Compound, Space group, System, Theory, Result
Fe6SiGe2, "P-62m, #189", -, WC, density of states within about 0.2 eV of the Fermi level 0.607 states/eV per atom; spin polarisation near the Fermi level -57.82 %; largest spin moment on one atom 2.269 μB
ScAgPdIn, I-4m2, on the lattice of ScIrPdIn, LDA (VWN), density of states within about 0.2 eV of the Fermi level 0.518 states/eV per atom; mean Fermi velocity 4.759 10⁵ m/s
Li2RhGa, "F-43m, #216", -, DFT (PBEsol), "density of states within about 0.2 eV of the Fermi level 0.328 states/eV per atom; mean Fermi velocity 7.795 10⁵ m/s; Drude plasma energy (mean over directions) 6.550 eV; resistivity times mean free path, ρλ (mean over directions) 9.484 10⁻¹⁶ Ω m²"
Si4C3Ge, "Pmm2, #25", -, r2SCAN+SOC, density of states within about 0.2 eV of the Fermi level 0.095 states/eV per atom